{"formula": "(010)-oriented NbAs2 surface", "sg": "#12", "case": "6.8 Å thick", "xc": "DFT-PBE", "average nearest-neighbor distance [Å]": 2.570, "distance between the top and bottom atomic planes of the slab [Å]": 5.206, "smallest interatomic separation [Å]": 2.498}
{"formula": "SrAl4", "case": "slab model of the (100) surface, roughly 9 Å in thickness, outermost Sr sites occupied by Ba", "xc": "DFT-PBEsol", "average nearest-neighbor distance [Å]": 2.792, "z_max − z_min of the atomic positions [Å]": 6.975, "shortest interatomic distance between a substituted site and the remainder of the film [Å]": 3.490}
{"formula": "(10-10)-oriented MnPdGe surface", "sg": "#189", "case": "10.2 Å thick", "xc": "DFT-PBEsol", "average nearest-neighbor distance [Å]": 2.534, "distance between the top and bottom atomic planes of the slab [Å]": 8.344, "smallest interatomic separation [Å]": 2.426}
{"formula": "(11-20)-oriented CdHfO3 surface", "sg": "#161", "case": "11.0 Å thick", "xc": "DFT-PBEsol", "average nearest-neighbor distance [Å]": 2.048, "distance between the top and bottom atomic planes of the slab [Å]": 10.07, "smallest interatomic separation [Å]": 1.932}